| formula | space group | method | remark | onset of direct absorption at 1 per μm [eV] | theoretical onset above band gap [eV] | onset of direct absorption at 10 per μm [eV] | direct absorption at 589 nm [per μm] | efficiency of an ideal solar cell 0.5 μm thick by direct absorption [%] |
|---|---|---|---|---|---|---|---|---|
| ZrTlNaCl$_{6}$ | P$\bar{3}$1c, No. 163 | r2SCAN+rVV10 shifted to the HSE06 gap | - | 4.07 | 0.32 | 4.23 | 0.00 | 0.0 |
| Li$_{2}$SnO$_{6}$H$_{6}$ | P2$_{1}$/c, No. 14 | r2SCAN shifted to the HSE06 gap | - | 6.30 | 0.38 | 6.90 | 0.00 | 0.0 |
| CaAg$_{2}$Cs$_{2}$Br$_{6}$ | C2/m, No. 12 | r2SCAN+rVV10 shifted to the HSE06 gap | - | 4.01 | 0.24 | 4.72 | 0.00 | 0.0 |
| TaInO$_{4}$ | I4$_{1}$md, No. 109 | r2SCAN shifted to the HSE06 gap | - | 5.13 | 0.74 | 5.58 | 0.00 | 0.0 |
| C16H14Cl2Mo2N6O5 | P-1 | r2SCAN+rVV10 shifted to the HSE06 gap | - | 3.07 | 0.10 | 3.99 | 0.00 | 3.5 |
| Na2BaSnS4 | I-42m | r2SCAN+rVV10 shifted to the HSE06 gap | - | 3.72 | 0.07 | 4.12 | 0.00 | 0.5 |
| Bi$_{5}$O$_{10}$N | P2$_{1}$/c, No. 14 | r2SCAN shifted to the HSE06 gap | - | 4.00 | 0.09 | 4.71 | 0.00 | 0.0 |
| Cs2TiO3 | Cmcm | r2SCAN shifted to the HSE06 gap | - | 5.34 | 0.22 | 5.66 | 0.00 | 0.0 |
| NbULiO$_{6}$ | P2$_{1}$/c, No. 14 | r2SCAN shifted to the HSE06 gap | - | 4.01 | 0.27 | 4.21 | 0.00 | 0.0 |
| TlKI$_{2}$ | R$\bar{3}$m, No. 166 | r2SCAN+rVV10 shifted to the HSE06 gap | - | 3.99 | 0.24 | 4.50 | 0.00 | 0.1 |
| CsMgPuF6 | Imma | r2SCAN shifted to the HSE06 gap | - | 4.01 | 0.02 | 4.61 | 0.00 | 0.0 |
| Ba$_{2}$MnB$_{2}$O$_{6}$ | C2/m, No. 12 | r2SCAN+U shifted to the HSE06 gap | - | 5.67 | 0.44 | 6.68 | 0.00 | 0.0 |
| KCaCO$_{3}$F | P$\bar{6}$m2, No. 187 | r2SCAN shifted to the HSE06 gap | - | 7.77 | 1.60 | 8.73 | 0.00 | 0.0 |
| InGaPaCl6 | P-31c | r2SCAN+rVV10 shifted to the HSE06 gap | - | 4.66 | 1.29 | 5.24 | 0.00 | 0.3 |
| ZrAg$_{2}$Fr$_{2}$Se$_{4}$ | C222, No. 21 | r2SCAN+rVV10 shifted to the HSE06 gap | - | 3.09 | 0.46 | 3.41 | 0.00 | 3.2 |
| Na$_{3}$Dy$_{2}$B$_{3}$O$_{9}$ | Amm2, No. 38 | r2SCAN shifted to the HSE06 gap | 4f levels left out | 6.31 | 0.68 | 7.44 | 0.00 | 0.0 |